First-principles data

Compound  Space group  Case  Functional  Remark  Isotropic ⁷³Ge hyperfine coupling a [MHz]  Axial ⁷³Ge hyperfine coupling b (A∥ = a + 2b) [MHz]
alpha-Ge  -  substitutional antimony neighboring a vacancy, at the measured lattice, charge -1, spin 1, about C3v symmetry, nucleus: Ge with 4 Ge at 2.45 to 2.48 Å, 4.26 Å from the atom with the most spin, mean of 6 alike  PBEsol on HSE06 geometries  the ground state is unsure; probably depends on the cell's size; the isotropic part lacks core polarization  -2.37  -0.89
rutile GeO2  P42/mnm  Os on Ge's site, charge +1, spin 3/2, about D2h symmetry, nucleus: Ge with 6 O at 1.84 to 1.91 Å, 2.94 Å from the atom with the most spin, mean of 2 alike  PBEsol on HSE06 geometries  the ground state is unsure; not a gapped ground state in this method; the isotropic part lacks core polarization  -13.5  -0.44